Compound  Symmetry  Case  Method  Remark  Result
gas-phase reaction BiF → Bi + F  -  -  a collision-limit estimate on ωB97M-V//PBE0-D3(BJ)  not checked against measurements; spin-orbit coupling is treated only roughly  log10 of an upper bound on the high-pressure rate constant in s⁻¹ (200 °C) -26.7; log10 of an upper bound on the high-pressure rate constant in s⁻¹ (300 °C) -19.3; log10 of an upper bound on the high-pressure rate constant in s⁻¹ (400 °C) -14.2
platinum replacing one silicon atom 2.8 Å beneath the C54-phase TiSi2(131) surface terminated by silicon and titanium  -  shortest axis a, longest axis c  RPBE on rescaled rev-vdW-DF2 geometries  the same calculation in rev-vdW-DF2 missed its lab check on pure metals  substitution energy (Pt taken from solid Pt, Si returned to solid Si) 0.21 eV; segregation energy (from the like site 4.6 Å deep, negative if this site is favored) -0.47 eV
the gas-phase dissociative ionization e⁻ + TeH(SiMe3) → TeH⁺ + SiMe3 + 2 e⁻  -  -  r2SCAN-D4//ωB97X-D3(BJ)  not checked against measurements  thermochemical threshold energy at 0 K 11.84 eV
IrH(PF3)2 adsorbed on Si-terminated IrSi(011) (axes b < a < c)  -  -  rev-vdW-DF2  this method missed its lab check  formation energy (against Ir(s), HF(g), PH3(g) and H2(g)) -5.87 eV
gas-phase reaction MoCl5 + SiH(OSiH3)3 → Mo(Si(OSiH3)3)Cl4 + HCl  -  second reactant: a molecular model of a hydride; surface modeled: silica  ωB97X-D3(BJ)  the new group bends back onto the metal, which a surface may not allow  reaction entropy at 298 K and 1 bar -51.2 J/(mol K); zero-point contribution to the reaction enthalpy -3.4 kJ/mol
gaseous Zr(SH)⁺  -  triplet, cation of: (sulfanyl)zirconium  ωB97X-D3(BJ)  -  Zr-S distance 2.328 Å
magnesium aluminum silicide MgAlSi  Pnma, orthorhombic  (101) single crystal, transport along [010], fully diffuse surface scattering (p = 0)  r2SCAN + a Boltzmann size-effect model  not checked against measurements; its bulk resistivity comes from a calculation that missed its lab check  square-wire resistivity at 295 K (5 nm wide) 24.2 μΩ cm; square-wire resistivity at 295 K (10 nm wide) 16.5 μΩ cm; square-wire resistivity at 295 K (20 nm wide) 12.3 μΩ cm
amorphous SiO2 with 4.1 OH/nm²  -  Mo(CO)6 adsorbed on a full inhibitor layer of butanoic acid (bound by nPrCOOH + OH* → C4H7O2* + H2O; 3.4 per nm²), supercell area 1.45 nm², p_gas = 10 Pa  transition-state theory on optB88-vdW//r2SCAN+rVV10  not checked against measurements; one patch of a glass that a learned potential made; the slab has a lower form; with estimated vibrations  log10 of the equilibrium fractional coverage by the intact molecule, ignoring reactions (250 °C) -6.2
the gas-phase dissociative electron attachment e⁻ + TaClBr4 → TaClBr3⁻ + Br  -  -  ωB97M-V//ωB97X-D3(BJ)  not checked against measurements; far from the other functionals  thermochemical threshold energy at 0 K 0.50 eV
a free-standing (001) film of 8 cation layers cut from α-PbO2-type (Pbcn) GeO2  -  indexed on a 4.3 × 5.3 × 4.8 Å cell, bare  r2SCAN+rVV10  not checked against measurements  effective coordination number in cation layer 1 (counted from the surface, mean of both faces) 4.0; effective coordination number in cation layer 2 (counted from the surface, mean of both faces) 6.0; effective coordination number in cation layer 3 (counted from the surface, mean of both faces) 5.9; effective coordination number in cation layer 4 (counted from the surface, mean of both faces) 6.0
pre-reactive complex for the protonolysis reaction TaI5 + CH3OH → Ta(CH3O)I4 + HI in the gas phase  -  spin multiplicity 1  ωB97X-D3(BJ)  -  H-I distance (bond that the reaction forms) 2.75 Å; H-I Mayer bond order (bond that the reaction forms) 0.03
gas-phase reaction Ru(C2H5)Cp(CO)2 + cyclo[OSiH2OSiH2OSiH2OSiH2] → Ru(OSiH2OSiH2OSiH2OSiH2CH2CH3)Cp(CO)2  -  second reactant: a molecular model of a siloxane ring of four Si; surface modeled: silica  transition-state theory with Eckart tunneling on ωB97M-V//ωB97X-D3(BJ)  not checked against measurements; part of the path wasn't followed, so the barrier may be higher  log10 of the reaction probability per collision (100 °C, high-pressure limit) -39.4; log10 of the reaction probability per collision (200 °C, high-pressure limit) -32.6; log10 of the reaction probability per collision (300 °C, high-pressure limit) -28.1; log10 of the reaction probability per collision (400 °C, high-pressure limit) -25.0
Rh(110) slab with a single Ti-for-Rh substitution at 1.2 Å depth  -  -  RPBE on rescaled rev-vdW-DF2 geometries  the same calculation in rev-vdW-DF2 missed its lab check on pure metals  substitution energy (Ti taken from solid Ti, Rh returned to solid Rh) -2.56 eV; segregation energy (from the like site 5.2 Å deep, negative if this site is favored) -0.13 eV
the gas-phase dissociation InHI⁺ → InI + H⁺  -  -  ωB97M-V//ωB97X-D3(BJ)  not checked against measurements  dissociation energy at 0 K 7.32 eV
zinc-blende InP  F-43m  Si on In's site, with the pure elements as reservoirs  HSE06  not checked against measurements  formation energy with Fermi level in mid gap 0.42 eV; most stable charge with Fermi level in mid gap 1 e; formation energy with Fermi level at valence band top (charge +1) -0.29 eV
atomic F adsorbed on bare rutile SnO2(110)  -  areal density of adsorbates: 0.78 nm⁻²  r2SCAN+rVV10  the gap nearly closes, so it's sensitive to the cell and method  net Bader charge on the adsorbate -0.72 e; vacuum level shift on adsorption 0.29 eV; magnitude of the adsorbate's Hirshfeld spin moment 0.01 μB
a 5-layer stack of WSe2 in AbA CaC AbA CaC AbA stacking  -  sites lettered from the bottom, anions in capitals  LDA  not checked against measurements  lattice constant (fixed at the lone layer's) 3.252 Å; electrostatic potential step (vacuum above minus below) 0.0 mV; out-of-plane 2D polarization (positive upward) 0.000 pC/m
InP (space group F-43m) doped with 7.3×10²⁰ cm⁻³ Cd occupying 3.7% of the In sublattice  -  periodic dopant array, charge state q = 0, cell fixed to the undoped r2SCAN+rVV10 lattice, no SOC  LAK on r2SCAN geometries  not checked against measurements  number of free holes per dopant 1
amorphous In-Ga oxide (In:Ga = 3:1)  -  O atom (of a hydroxyl; neighbours In at 2.18 Å (which has 6 O), In at 2.21 Å (5 O), In at 2.24 Å (6 O); H at 0.988 Å; 0.99 Å from the defect) at interstitial H (charge +1; as a hydroxyl; nearest metals In at 2.5 Å, In at 2.6 Å, In at 2.8 Å, In at 2.9 Å and In at 2.9 Å)  LAK ΔSCF on r2SCAN geometries  a learned potential made the glass; without the cell's charged background, about 0.2 eV higher per unit of positive charge  core-level O 1s binding-energy shift (relative to its element's mean in the defect-free film) 1.88 eV
an adlayer of CH3C on Si-terminated PtSi(011) (axes b < a < c)  -  1.58 nm² cell  rev-vdW-DF2  -  work function (0.6 per nm²) 4.81 eV; mean Bader charge per adsorbate (0.6 per nm²) -1.29 e
perovskite-type CaTiO3 co-doped on the Ti sublattice with 1 Sc and 1 Nb per 8 formula units  -  lowest-energy configuration found, zero stress, space group P1, pseudocubic axes with a ≤ b ≤ c  r2SCAN+rVV10  not checked against measurements; the cell is polar, so this may be a frozen ferroelectric's response; includes local shifts around the defects  ionic polarization from formal charges 6.3 μC/cm²
amorphous 3:1:1 indium-gallium-zinc oxide  -  O atom (bonded to 2 In and 2 Zn at 1.95 to 2.13 Å), no defects, quench #1  LAK on r2SCAN geometries  such values missed their lab check; a learned potential made the glass; the sign means little, as η is near 1  quadrupole coupling C_Q of ¹⁷O 2.89 MHz
Pt(111) slab with a single Ni-for-Pt substitution at 4.6 Å depth  -  -  rev-vdW-DF2  magnetic, but relaxed without spin  height of Ni above the clean surface's top atoms -4.61 Å; displacement of Ni from the lattice site 0.03 Å; distance from Ni to the nearest Pt 2.73 Å; Bader charge of Ni 0.40 e; largest displacement of a host atom 0.08 Å
amorphous 5:1:6 indium-gallium-zinc oxide  -  30 In atoms, no defects, quench #1  HSE06 on r2SCAN geometries  such values missed their lab check, which had only other elements; a learned potential made the glass  mean size of the quadrupole coupling C_Q of ¹¹⁵In (over all) 214 MHz; mean size of the quadrupole coupling C_Q of ¹¹⁵In (over the 13 bonded to 5 O) 241 MHz; mean size of the quadrupole coupling C_Q of ¹¹⁵In (over the 15 bonded to 6 O) 181 MHz